First-principles data

ωB97X-D3(BJ) gives the gas-phase protolysis ScBr3 + HCl → ScBr2Cl + HBr a distance between the newly bonded Sc and Cl atoms in the first product of 2.26 Å, a Mayer bond index for the Sc-Cl bond formed in the first product of 1.11, a q_Hirshfeld(Sc) in product 1 of 0.63 e, a H-Br bond length in the second product (bond formed by the reaction) of 1.42 Å and a Mayer bond order between the newly bonded H and Br atoms in the second product of 0.99.
ωB97X-D3(BJ) predicts that gaseous ScCl2⁻ (singlet, anion of: scandium dichloride) has a Sc–Cl interatomic distance (central atom to ligand) of 2.372 Å and a bond angle ∠(Cl–Sc–Cl) of 179 °.